First-principles data

With r²SCAN, we obtain for an O atom (bonded to 1 In, 1 Ga and 2 Zn; 2.99 Å from the defect) at interstitial H (charge +1; as a hydroxyl; nearest metals Ga at 2.4 Å, Zn at 2.5 Å, Zn at 2.7 Å, Zn at 2.8 Å and Ga at 3.0 Å) in amorphous InGaZnO₄ (remark: not checked against measurements; a learned potential made the glass; without the cell's charged background, about 0.2 eV higher per unit of positive charge; with the core hole its sign may differ) an O 1s XPS binding energy shift (initial-state approximation) referenced to the mean of all O sites in the defect-free film of 0.77 eV and an initial-state O 1s core-level shift (CLS) from the same atom's binding energy in the pristine structure of 0.10 eV.